With r2SCAN, we obtain for orthorhombic Sn₄Se₃Te (Cmmm) a ρ_calc of 6.128 g/cm3, a ⟨dNN⟩ of 3.019 Å, a cell length a of 8.613 Å, a cell length b of 12.23 Å, a unit-cell parameter c of 4.320 Å and an average of the 6 shortest interatomic distances from the Sn site of 3.053 Å. Calculations on trigonal Hg₂Cd₂S₃Se (P3m1) with r2SCAN yield a ρ_calc of 6.258 g/cm3, a ⟨dNN⟩ of 2.568 Å, a cell length a of 4.225 Å, a unit-cell parameter c of 13.75 Å and an average of the 4 shortest interatomic distances from the Hg site of 2.589 Å. Calculations on cubic Y₆InBiO₂ (Fm3̄m) (uniaxial [110] strain of +0.5%) with r2SCAN yield a ρ_calc of 6.723 g/cm3, a ⟨dNN⟩ of 2.590 Å, a minimum distance from In to its nearest neighbors of 3.381 Å, a longest In–neighbour distance in the first coordination sphere of 3.402 Å and an average lateral strain of -0.174 %. With r2SCAN, we obtain for rhombohedral K₂LiSb (R3m) a ρ_calc of 2.561 g/cm3, a ⟨dNN⟩ of 3.263 Å, a cell length a of 5.225 Å and an average of the 3 shortest interatomic distances from the Sb site of 3.019 Å. Calculations on KRbLi2S2 (P4mm) with r2SCAN yield a ρ_calc of 2.482 g/cm3, a ⟨dNN⟩ of 2.769 Å, a cell length a of 4.357 Å, a unit-cell parameter c of 7.141 Å and an average of the 14 shortest interatomic distances from the Rb site of 3.498 Å. With r2SCAN, we obtain for rhombohedral Ga₃B₂NAs₄ (R3m) a ρ_calc of 5.425 g/cm3, a ⟨dNN⟩ of 2.096 Å, a cell length a of 3.592 Å and a unit-cell parameter c of 44.73 Å. With r2SCAN, we obtain for Rb2Mg2H4ClF (I4/mmm) a ρ_calc of 2.867 g/cm3, a ⟨dNN⟩ of 2.307 Å, a cell length a of 5.974 Å, a unit-cell parameter c of 9.023 Å, a mean bond length at the F site for 2-fold coordination of 2.048 Å and a mean bond length at the Cl site for 2-fold coordination of 2.463 Å. Calculations on monoclinic Y₄Si₃Ge₅ (C2) with r2SCAN yield a ρ_calc of 5.351 g/cm3, a ⟨dNN⟩ of 2.641 Å, a cell length a of 5.586 Å, a cell length b of 15.97 Å, a unit-cell parameter c of 5.589 Å and an angle between the a and c axes of the conventional cell of 90.11 °. With HSE06+D3, we obtain for hexagonal Ga₂TeSe (P6̄m2) (uniaxial [112̄0] strain of +2.4%) a ρ_calc of 5.116 g/cm3, a ⟨dNN⟩ of 2.505 Å, a minimum distance from Se to its nearest neighbors of 2.502 Å, a longest Se–neighbour distance in the first coordination sphere of 2.529 Å and an average lateral strain of -0.713 %. Calculations on orthorhombic Ba₄In₂AlGaO₁₀ (Imm2) with PBEsol yield a ρ_calc of 6.247 g/cm3, a ⟨dNN⟩ of 2.084 Å, a cell length a of 5.878 Å, a cell length b of 15.32 Å, a unit-cell parameter c of 6.112 Å and a mean bond length at the Ga site for 4-fold coordination of 1.849 Å. Calculations on orthorhombic Zr₂MnTi₃Nb₃Au₃ (Cmm2) with r2SCAN yield a ρ_calc of 9.660 g/cm3, a ⟨dNN⟩ of 2.793 Å, a cell length a of 4.703 Å, a cell length b of 14.19 Å, a unit-cell parameter c of 6.442 Å and a mean bond length at the Mn site for 14-fold coordination of 3.053 Å. With PBEsol, we obtain for tetragonal Rb₂Mg₂PSb (P4mm) a ρ_calc of 3.487 g/cm3, a ⟨dNN⟩ of 3.014 Å, a cell length a of 4.651 Å, a unit-cell parameter c of 8.194 Å and an average of the 13 shortest interatomic distances from the Rb site of 3.784 Å.